Crystal; Space group; Functional; Result
intermetallic VCu; P21/m, No. 11; r²SCAN; "average QTAIM atomic volume of V 11.3 Å3; average QTAIM atomic volume of Cu 14.0 Å3"
intermetallic CaTaIr2Al; I-4m2, No. 119; r²SCAN; "unscreened Drude plasma frequency ħω_p 3.61 eV; minimum unscreened ħω_p over polarizations 3.48 eV; energy of the lowest plasmon mode 15.85 eV; solar absorptance of an opaque sample 48 %; luminous transmittance of a 10 nm thick film 31 %; energy width ΔE of the hyperbolic window 0.00 eV"
Ca3Mg4Ag4; Immm; r²SCAN; worst-axis resistivity scaling figure of merit ρ0 × λ 19.2 ×10⁻¹⁶ Ω m²
C21H15NS; P-1, No. 2; r2SCAN+rVV10; "size of the S NMR quadrupolar coupling CQ 29.6 MHz; position of the highest-frequency peak in the sulfur NQR spectrum 16.7 MHz"